Calculated properties

Calculations on the (132) surface of Th2Tc3CoSi4 (Ccce) (treated as non-magnetic) with r²SCAN yield a work function of 4.03 eV. Calculations on Sr2CuO3 (distrontium cuprate) (Immm) with r2SCAN+U yield a density of 5.47 g/cm³ and an energy above competing phases of -30 meV/atom. Calculations on the (221) surface of ZrNi4As2 (P42/mnm) (treated as non-magnetic) with DFT-LDA yield a surface energy of 1.84 J/m². With r²SCAN, we obtain for Ti2WB5 (Cmcm) a shear modulus of 254 GPa and a Young's modulus of 590 GPa.